Simulation summary

compound, space group, case, theory, remark, ΔEf [eV]
Zr₃AuC, Cmcm, "neutral H in an interstitial position (Hᵢ), 30-atom cell, chemical potentials of the pure elements", PET-MAD-S 1.6 (machine-learned potential), -, -0.61
La₂Ni₄GeP₃, P4mm, "neutral vacancy on the La sublattice (V_{La}) (next to 4 Ge, 4 La, 8 Ni and 6 P), 30-atom cell, chemical potentials of the pure elements", PBEsol, -, 4.48
Sb₂STe₂, Cm, "neutral vacancy on the S sublattice (V_{S}) (6-fold site), 30-atom cell, chemical potentials of the pure elements", rev-vdW-DF2, doubtful, 1.96
Sc2Se3, C2/c, "neutral Se vacancy (site 2 of 2), 30-atom cell, Se-rich", PBEsol, -, 3.37
Ti4Fe5Al, P4/mmm, "neutral Al vacancy, 40-atom cell, from the pure elements", r²SCAN, -, 4.12
In₂GaN₃, C222₁, "neutral vacancy on the Ga sublattice (V_{Ga}), 24-atom cell, chemical potentials of the pure elements", BLYP, doubtful: it includes the strain energy of another functional's geometry, 6.91
Ta3MoC2, P3m1, "neutral Ta vacancy (site 1 of 3), 24-atom cell, from the pure elements", PBEsol, -, 5.23
CdZn₃Te₄, Pmm2, "neutral vacancy on the Te sublattice (V_{Te}) (next to 2 Cd and 2 Zn), 32-atom cell, chemical potentials of the pure elements", TPSS, doubtful: it includes the strain energy of another functional's geometry, 2.07
cubic perovskite TlMnCl3, Pm-3m, "neutral Li interstitial, 30-atom cell, from the pure elements", MACE-MPA-0 (machine-learned potential), -, -0.86
MgCdSTe, Pmm2, "neutral vacancy on the Cd sublattice (V_{Cd}), 32-atom cell, chemical potentials of the pure elements", LDA, -, 2.83
Sc4PtAu3, Pmmm, "neutral Sc vacancy (next to 8 Au), 32-atom cell, from the pure elements", BEEF-vdW, doubtful: it includes the strain energy of another functional's geometry, 1.87
LaNi₂Al₃, P6/mmm, "neutral vacancy on the Al sublattice (V_{Al}), 36-atom cell, chemical potentials of the pure elements", r²SCAN, -, 2.40
MgScPd₆, P4/mmm, "neutral Mg-on-Pd antisite defect (Mg_{Pd}) (next to 8 Pd and 4 Sc), 32-atom cell, chemical potentials of the pure elements", BEEF-vdW, doubtful: it includes the strain energy of another functional's geometry, -0.43
Y3Sc4AlN8, P2, "neutral Al-on-Sc antisite (site 4 of 4), 32-atom cell, from the pure elements", HSE06, doubtful: it includes the strain energy of another functional's geometry, 2.35
AlB₃N₄, P-43m, "neutral N self-interstitial (Nᵢ), 32-atom cell, chemical potentials of the pure elements", r²SCAN, -, 5.60
GaAlSb₂, Pmm2, "neutral vacancy on the Al sublattice (V_{Al}) (site 1 of 3), 24-atom cell, chemical potentials of the pure elements", PBEsol, doubtful, 2.17
V₆Al₂C, Immm, "neutral vacancy on the Al sublattice (v_{Al}), 36-atom cell, chemical potentials of the pure elements", SevenNet-l3i5 (machine-learned potential), doubtful: it relaxed to a cell whose proportions differ from the given one's by over 8%, 3.09
Ti₃AuAl₂, P4/mmm, "neutral H in an interstitial position (Hᵢ), 24-atom cell, chemical potentials of the pure elements", HSE06, doubtful: it includes the strain energy of another functional's geometry, -0.26
Ta4Nb2C3, P31m, "neutral Ta interstitial, 27-atom cell, from the pure elements", HSE06, doubtful: it includes the strain energy of another functional's geometry, 8.63
La₂GeMoO₈, I-4, "neutral vacancy on the Mo sublattice (V_{Mo}), 48-atom cell, chemical potentials of the pure elements", r²SCAN, -, 17.36
WMo₅N₆, R32, "neutral vacancy on the Mo sublattice (V_{Mo}) (site 3 of 3), 48-atom cell, chemical potentials of the pure elements", LDA, doubtful: it includes the strain energy of another functional's geometry, -0.09
CsLaPbF₆, P3, "neutral H in an interstitial position (Hᵢ), 27-atom cell, chemical potentials of the pure elements", r²SCAN+rVV10, -, 2.32
Cd₃Zn₅S₂Te₆, Cm, "neutral vacancy on the S sublattice (V_{S}) (next to 1 Cd and 3 Zn), 32-atom cell, chemical potentials of the pure elements", HSE06, doubtful: it includes the strain energy of another functional's geometry, 3.00
MgCdSSe, Pm, "neutral Se vacancy (next to 3 Cd and 1 Mg), 32-atom cell, from the pure elements", r²SCAN+rVV10, doubtful: it includes the strain energy of another functional's geometry, 3.20
Ca₂Pd₃Sb₂, C2/m, "neutral vacancy on the Pd sublattice (V_{Pd}) (6-fold site), 28-atom cell, chemical potentials of the pure elements", SevenNet-l3i5 (machine-learned potential), -, 1.07
beta-InSe, P63/mmc, "neutral In vacancy, 32-atom cell, Se-rich", rev-vdW-DF2, -, 1.45
HfPTe, C2/m, "neutral vacancy on the Te sublattice (V_{Te}), 30-atom cell, chemical potentials of the pure elements", SevenNet-l3i5 (machine-learned potential), doubtful: it relaxed to a cell whose proportions differ from the given one's by over 8%, 1.56
La₄Si₃, I-43d, "neutral vacancy on the Si sublattice (V_{Si}), La-rich limit, 28-atom supercell", PET-MAD-S 1.6 (machine-learned potential), -, 0.17
GaAl₅N₆, Amm2, "neutral vacancy on the N sublattice (V_{N}) (site 5 of 6), 48-atom cell, chemical potentials of the pure elements", PET-OMat-S (machine-learned potential), -, 4.18
InGa₇TeSe₇, P1, "neutral vacancy on the Se sublattice (V_{Se}) (site 5 of 7), 32-atom cell, chemical potentials of the pure elements", r²SCAN+D3(BJ), doubtful: it includes the strain energy of another functional's geometry, 3.51
PdNi₃N, Cm, "neutral vacancy on the N sublattice (V_{N}) (4-fold site), 30-atom cell, chemical potentials of the pure elements", HSE06, doubtful: it includes the strain energy of another functional's geometry, 1.18
TiHfCN, P4/mmm, "neutral C self-interstitial (Cᵢ), 32-atom cell, chemical potentials of the pure elements", r²SCAN, -, 3.96